Calculated properties

At the HSE06 ΔSCF on r2SCAN geometries level, a Ga atom (neighbours O at 1.89, 1.91, 1.94 and 2.05 Å; H at 1.65 Å; nearest metal In at 3.15 Å; 1.65 Å from the defect) at an O vacancy holding two H (charge 0; as two H on metals; the missing O was bonded to 3 In and 1 Ga; nearest metals Ga at 2.1 Å, In at 2.2 Å, In at 2.2 Å, In at 2.3 Å and In at 3.6 Å) in amorphous In-Ga oxide (In:Ga = 3:1) (remark: not checked against measurements; a learned potential made the glass) shows a Ga 2p core-level binding energy shift relative to the Ga average in the defect-free film of 0.05 eV.
According to binary-encounter-Bethe (BEB) theory on G0W0 levels//ωB97X-D3(BJ), gaseous Al(tBu)3 (name: tris(tert-butyl)aluminium) (remark: not checked against measurements) has a Maxwell-averaged electron ionisation rate coefficient ⟨σv⟩ at T_e = 2 eV of 1.1e-15 m³/s, a Maxwell-averaged electron ionisation rate coefficient ⟨σv⟩ at T_e = 3 eV of 8.5e-15 m³/s, a Maxwell-averaged electron ionisation rate coefficient ⟨σv⟩ at T_e = 5 eV of 5.5e-14 m³/s and a Maxwell-averaged electron ionisation rate coefficient ⟨σv⟩ at T_e = 10 eV of 2.8e-13 m³/s.
At the LC-ωPBE-D3(BJ)/SMD//B3LYP-D4 level, the splitting of Ge(OH)-OGeOH (GeO model cluster) at the Ge–O bond by H2O2 (its O–O bond remaining unbroken) under aqueous conditions (3 further explicit waters, etchant at 1 mol/L, associative path) (remark: this method missed its lab check) shows a complexation free energy at 25 °C (reactant complex minus separated reactants) of 28.9 kJ mol⁻¹, a relative Gibbs energy of intermediate 1 (adduct, 25 °C, separated reactants = 0) of -3.9 kJ mol⁻¹, a relative Gibbs energy of TS2 (3 H transfers, 25 °C, separated reactants = 0) of 24.3 kJ mol⁻¹, a Gibbs free energy of the second intermediate (adduct) relative to the separated reactants at 25 °C of 8.1 kJ mol⁻¹ and a relative Gibbs energy of the post-reaction complex (25 °C, separated reactants as zero) of 1.1 kJ mol⁻¹.
According to r2SCAN+rVV10, a surface Al atom (bonded to 3 N, and to F of the adsorbate; 0.2 Å above the adsorbate-free surface's top heavy atom) beside reacted MoF6 (split into F4Mo (on Al and N) and 2 × F (on Al)) on bare AlN(10-10) (coverage 1.08 per nm²) (remark: other products may be lower) has a distance from Al to its nearest bonded N neighbour of 1.81 Å, a maximum bond distance r_max(Al–N) of 1.97 Å and an Al–F bond length to the adsorbate of 1.66 Å.
At the r2SCAN+rVV10//rev-vdW-DF2 level, CH3CH(CH3)OH(a) → CH3CH(CH3)O(a) + H(a) on Ru(0001) precovered with 1.3 1,5-COD/nm² (1.59 nm² cell, cod: 1,5-cyclooctadiene) (remark: the same calculation in rev-vdW-DF2 missed its lab check on clean surfaces' barriers) shows a forward barrier E_a,fwd, referenced to the adsorbed reactant of 0.59 eV.
At the rev-vdW-DF2 level, SiH3OCH3 adsorbed on the Si-terminated HfSi(210) surface (b < c < a) shows a longest Si–H bond in the adsorbed species of 1.66 Å.
According to r2SCAN meta-GGA, an O atom (bonded to 3 Ga; 2.46 Å from the defect) at an O vacancy holding one H (charge -1; as H on metal; the missing O was bonded to 3 Ga; nearest metals Ga at 1.4 Å, Ga at 1.7 Å, Ga at 2.1 Å, Ga at 3.1 Å and Ga at 3.5 Å) in Ga2O3 in the amorphous state (remark: not checked against measurements; a learned potential made the glass; metals trap two of the electrons; without the cell's charged background, about 0.2 eV higher per unit of positive charge; with the core hole its sign may differ) has an initial-state O 1s core-level binding energy shift relative to the O average in the defect-free film of -0.24 eV and an initial-state contribution to the O 1s binding energy shift, referenced to the same atom with no defect present of -0.46 eV.
At the GGA-PBEsol level, zinc blende AlN with Sb on 8.33% of the cation sites (stress-free, one quasi-random Al44Sb4N48 cell) (remark: not checked against measurements) shows an energy relative to the wurtzite phase of 30.6 meV per formula unit.
At the harmonic transition-state theory on r2SCAN+rVV10//rev-vdW-DF2 level, CH3CH(CH3)OH(a) → CH3CH(CH2)OH(a) + H(a) on the Mo(110) surface with a preadsorbed oxygen density of 10.7 atoms/nm² (1.12 nm² cell) (remark: the same calculation in rev-vdW-DF2 missed its lab check on clean surfaces' barriers; the layer has a lower arrangement that the search missed; the barrier may be too high, as the path starts above the reactants' lowest state; may be too fast, as any rise to the separated fragments isn't counted) shows a log10 of the forward rate constant in s⁻¹ at 200 °C of -2.4, a log10 of the forward rate constant in s⁻¹ at 300 °C of 0.1 and a log10 of the forward rate constant in s⁻¹ at 400 °C of 1.9.
At the r2SCAN+rVV10//rev-vdW-DF2 level, (CH3)2NNH2 on Ir(111) with 1.9 preadsorbed MeCp ligands per nm² (1.61 nm² cell) (remark: the same calculation in rev-vdW-DF2 missed its lab check on clean surfaces; the clean surface's cell may differ in width) shows an adsorption energy penalty vs. the clean surface (positive = weaker binding) of 0.63 eV.
At the HSE06 hybrid DFT level, the fluorine-gallium pair (F_i–Ga_In) in cubic In2O3 (charge 0, spin 1/2, on the In site with 6 O at a mean 2.18 Å, about C1 symmetry, nucleus: O with 1 Ga at 1.95 Å and 2 In at 2.24 to 2.32 Å, with the most spin) shows an isotropic ¹⁷O HFCC of -52.9 MHz, an anisotropic ¹⁷O hyperfine coupling constant b (A∥ = a + 2b) of -128 MHz, a ¹⁷O quadrupolar coupling constant C_Q of -12.9 MHz, an asymmetry parameter η of 0.25, a Voronoi spin population of the atom of 0.847 electrons and a N_s↑ − N_s↓ in the atom's PAW sphere of 0.013 electrons.
According to r2SCAN+rVV10//rev-vdW-DF2, the reaction Rh(acac)(cod)* → Rh(cyclo[CH2CH2CHCHCH2CHCHCH])(acac)* + H* on Rh(211) precovered with 11.2 H per nm² (1.78 nm² cell, acac: acetylacetonate, cod: 1,5-cyclooctadiene) (remark: the same calculation in rev-vdW-DF2 missed its lab check on clean surfaces' barriers; any barrier to entering the layer is left out; the slab's lower magnetic state isn't used) has an energy of the activated complex relative to the reactant in the gas phase of -2.04 eV.
According to PBEsol on r2SCAN+rVV10 geometries, a shorted capacitor of polar (Pca21) Hf0.5Zr0.5O2 (111) between Rh(111) electrodes (6 cation planes thick, ordered alloy, fcc Rh strained to fit the film, abrupt single-domain model, polarization counted from cubic fluorite, with 1 O added for each outermost cation at its top interface, polarized toward the top interface) (remark: not checked against measurements; includes any change in the interface's reconstruction) has an energy of the oxidized interface relative to the stoichiometric one (uncorrected, referenced to O2 at 0 K) of -1.80 eV per O added.
According to HSE06 on r2SCAN geometries, a primary C recoil in SiC [#186] (4H polytype, on one of the polytype's inequivalent sites, bonded to 4 Si, 192-atom cell at 0 K, kicked about 3° off the line of one of its bonds, away from that neighbour, 68° from pointing at a bonded neighbour, 112° from the c axis, on a line that passes 1.6 Å from the Si atom 3.2 Å ahead, one trajectory after a recoil of 22.6 eV) (remark: not checked against measurements) has a highest potential energy of any trajectory frame, referenced to the ideal crystal of 19.30 eV.
According to RPBE on r2SCAN geometries, dissolved Ga in NbSi2 [P6222] (rich limits set by the pure elements or spontaneous vacancies, ignoring other compounds) (remark: not checked against measurements) has a Q_int (equilibrium, Nb-rich, from the most stable site) of 4.49 eV and a Q_int (equilibrium, Si-rich, from the most stable site) of 3.70 eV.
According to harmonic transition-state theory on optB88-vdW//rev-vdW-DF2, the reaction Hf(N(CH3)2)3(NH2)* → Hf(HN(CH3)2)(N(CH3)2)2(NH)* on Hf/N-terminated HfN(100) (remark: the same calculation in rev-vdW-DF2 missed its lab check on barriers) has a log10 of the forward rate constant in s⁻¹ at 200 °C of -1.8, a log10 of the forward rate constant in s⁻¹ at 300 °C of 0.8, a log10 of the forward rate constant in s⁻¹ at 400 °C of 2.7 and a log10 of the reverse rate coefficient in s⁻¹ at 300 °C of 4.9.
According to r2SCAN meta-GGA, an O atom (bonded to 2 Ga and 1 Zn; 3.91 Å from the defect) at interstitial H (charge -1; as H on metal; nearest metals Zn at 1.6 Å, Zn at 1.7 Å, Zn at 2.8 Å, Zn at 2.8 Å and Ga at 3.0 Å) in amorphous multicomponent oxide with In, Ga and Zn cations in a mole ratio of 2:1:3 (remark: not checked against measurements; a learned potential made the glass; usually not the lowest form at this charge; without the cell's charged background, about 0.2 eV higher per unit of positive charge; with the core hole its sign may differ) has an initial-state O 1s core-level binding energy shift relative to the O average in the defect-free film of -0.40 eV and an initial-state contribution to the O 1s binding energy shift, referenced to the same atom with no defect present of -0.58 eV.
At the r2SCAN+rVV10 level, rhenium incorporated on the germanium sublattice in cristobalite-like GeSe2 [#122] (remark: this charge state isn't settled) shows a d_NN(Re–Se) at q = +2 of 2.32 Å, a displacement of Re from the lattice site in charge state +2 of 0.01 Å, a d_NN(Re–Se) at q = +1 of 2.32 Å, a displacement of Re from the lattice site in charge state +1 of 0.01 Å, a d_NN(Re–Se) at q = 0 of 2.35 Å and a displacement of Re from the lattice site in charge state 0 of 0.01 Å.
At the r2SCAN on HSE06 geometries level, yttrium incorporated on the lanthanum sublattice in hexagonal La2O3 [#164] (charge +1, spin 1/2, about C1 symmetry, nucleus: O with 1 Y at 2.26 Å and 3 La at 2.38 to 2.49 Å, 3.01 Å from the atom with the most spin) (remark: in a test radical the isotropic part was over 25% off the all-electron value) shows an isotropic ¹⁷O HFCC of -6.94 MHz and an anisotropic ¹⁷O hyperfine coupling constant b (A∥ = a + 2b) of -8.57 MHz.
According to B3LYP-D4/C-PCM, the second transition state in the aqueous oxidation of the Si-H bond of Si(OH)-H on an edge of a ten-atom cage cut from silicon and capped with H, as on a (100) face (a cluster model of silicon) by peracetic acid with HF (3 further explicit waters, etchant at 1 mol/L, its parts already together, multistep oxidation; at this point: H-O forms, Si-H breaks, O-O breaks and 4 H transfers) has a Si-H bond distance (bond to the leaving group) of 1.586 Å and an unsigned wavenumber of the imaginary mode of 571 cm-1.
According to r2SCAN on r2SCAN+rVV10 geometries, a surface W atom (bonded to 10 W, and to 2 C and Mo of the adsorbate; 0.1 Å above the adsorbate-free surface's top heavy atom) beside intact adsorbed Mo(C6H6)2 on adsorbate-free W (110) facet (coverage 0.88 per nm²) (remark: partly dissociated, with a bond stretched by over 18%) has a ground-state q_Bader(W) of 0.37 e and a QTAIM charge of W in the presence of the core hole, including the hole's charge of -0.23 e.
At the LAK on r2SCAN geometries level, an In atom (bonded to 5 O; 3.69 Å from the defect) at an O vacancy (charge 0; the missing O was bonded to 1 In and 2 Zn; nearest metals Zn at 1.7 Å, In at 1.8 Å, Zn at 2.4 Å, In at 3.5 Å and In at 3.5 Å) in amorphous In-Zn oxide (In:Zn = 2:1) (remark: such values missed their lab check, which had only other elements; a learned potential made the glass; includes a lasting rearrangement of the glass) shows a C_Q (e²qQ/h) of ¹¹⁵In of 202 MHz.
According to r2SCAN meta-GGA, Nb on Hf's site next to Sr on Hf's site in monoclinic HfO2 [P21/c] (in its lowest form at each charge) (remark: not checked against measurements) has a charge-state transition level (-1/-2) referenced to the VBM of 3.61 eV, a pressure derivative of the (-1/-2) level position above the valence-band maximum of 18 meV/GPa and a pressure coefficient of the energy separation from the (-1/-2) level up to the CBM of -13 meV/GPa.
According to ωB97M-V//r2SCAN+rVV10, the reaction In* + 3 F* + 3 Htfac(g) → In vacancy + In(tfac)3(g) + 3 HF(g) (tfac = trifluoroacetylacetonate) at a top In atom (originally bonded to 6 F) on InF3(01-12) (1.17 nm² cell) (remark: r2SCAN+rVV10 missed its lab check on which materials etch) has an overall reaction energy per atom removed of 2.93 eV.
According to TASK, near-interface P vacancy in a pseudomorphic In0.5Ga0.5As/InP(001) heterostructure (2.3 Å into the InP from interface 1, at a site bonded to 4 In) (remark: one site in one model; shallow levels aren't counted) has an equilibrium charge state with E_F = E_VBM of In0.5Ga0.5As of 1 e and a q (E_F at In0.5Ga0.5As CBM) of -1 e.
According to r2SCAN meta-GGA, CdTe (F-43m) with N replacing 3.12% of the Te atoms (4.5×10²⁰ cm⁻³) (periodic array of neutral dopants, at the undoped r2SCAN+rVV10 lattice, site symmetry -43m) (remark: not checked against measurements) has a mean N nearest-neighbour bond length of 2.186 Å, a displacement of the N atom from its ideal lattice site of 0.00 Å and an average bond length of the replaced host atom before doping of 2.822 Å.
According to PBEsol ΔSCF on HSE06 geometries, an In atom (bonded to 5 O at 2.08 to 2.24 Å; 2.5 Å from the defect's centre; 7.0 Å into the amorphous In3GaZn2O8 from the other interface) at an O vacancy with added 2 H (charge +4; 6.8 Å into the amorphous In3GaZn2O8 from the interface) in a stack of amorphous In3GaZn2O8 capped with amorphous Al2O3 (remark: atoms' shifts narrowly missed their lab check; one small model of the interface; includes a wider rearrangement of the stack; an unsure alignment; the passivant doesn't stay bonded at the defect; the defect has rebonded away from its first site) has a ΔBE(In 3d) vs. the interior mean of defect-free amorphous In3GaZn2O8 of 0.85 eV, an indium 3d chemical shift excluding final-state screening, referred to the average photoemission line inside the amorphous In3GaZn2O8 film without the defect of 0.87 eV and a core-hole relaxation contribution to the In 3d chemical shift vs. the defect-free a-In3GaZn2O8 interior average of -0.02 eV.
At the r2SCAN meta-GGA level, a Ga atom (neighbours O at 1.83, 1.85 and 1.87 Å; H at 1.64 Å; nearest metal Ga at 2.98 Å; 1.64 Å from the defect) at an O vacancy holding two H (charge +2; as one H on metal and a hydroxyl; the missing O was bonded to 2 Ga and 1 Zn; nearest metals Ga at 1.8 Å, Zn at 1.9 Å, Ga at 2.8 Å, Ga at 3.2 Å and In at 3.5 Å) in amorphous multicomponent oxide with In, Ga and Zn cations in a mole ratio of 10:1:1 (remark: not checked against measurements; a learned potential made the glass; without the cell's charged background, about 0.2 eV higher per unit of positive charge; with the core hole its sign may differ) shows an initial-state Ga 1s core-level binding energy shift relative to the Ga average in the defect-free film of 0.15 eV and an initial-state contribution to the Ga 1s binding energy shift, referenced to the same atom with no defect present of 0.23 eV.
At the r2SCAN+rVV10 level, the reaction Si-C + CH3OH → Si-OCH3 + H-C of one molecule with one Si-C bond in organosilicate glass (SiCOH) with 25% of the bridging O atoms replaced by CH2 (Si32C16O48H32 supercell) (at one 1.88 Å bond picked as typical, with the attacked Si bonded to 2 O and 2 C, and the leaving C to 2 H and 2 Si at angles of 107°, 108° and 118° to the bond, before the molecule comes) (remark: the glass is a bond-switching model) shows an atoms-in-molecules (AIM) charge on the Si undergoing attack of 3.03 e and an atoms-in-molecules (AIM) net charge of the leaving carbon of -1.46 e.
At the PBEsol ΔSCF on r2SCAN+rVV10 geometries level, an O atom (bonded to C, and to 3 Ta of the surface) of intact adsorbed acetic acid on adsorbate-free Ta (110) facet (coverage 0.81 per nm²) (remark: not checked against measurements; at best metastable, as a reacted form is lower) shows a BE(O 1s) + Φ(adsorbate-free surface) − BE(O 1s, O bonded to C in AcOH gas) of -1.04 eV.
At the r2SCAN meta-GGA level, IrO2 [#136] (rutile-type structure, in shear on (010) along [001], other stresses relaxed) (remark: this method missed its lab check; another distortion may set in much earlier; run without spin, though a magnetic state lies lower at the highest stress; the crystal gives way abruptly) shows a τ_ideal (true shear stress, first peak) of 39.6 GPa.
At the r2SCAN+rVV10//rev-vdW-DF2 level, the reaction Al(CH3CH(CH2)CH3)3* → Al(CH3CH(CH2)CH3)2* + CH3CH(CH2)CH3* on Al-terminated RuAl(100) (remark: this method puts whole depositions too far uphill) shows a reaction energy for separately adsorbed reactants and products of 0.26 eV.